Calculated properties

hydroxylated α-cristobalite SiO2(101) (single silanols, 4.9 OH/nm²), band of the bend of OH bonded to Si (mixed with the Si-O stretch of OH bonded to Si; motion of the slab's own bonds; the higher in wavenumber of 2 such; one mode per cell) at the reacting site after the step O-SiMe3* + [AlMe2(OiPr)]2 → O-Al2Me3(OiPr)2* + SiMe4 (earlier: SiMe3(NMe2) binds at O-H and loses NMe2 as HNMe2), 1.6 nm² supercell / rev-vdW-DF2 (remark: not checked against measurements; the product may have lower forms) / infrared intensity (per cell, field normal to the surface): 12 km/mol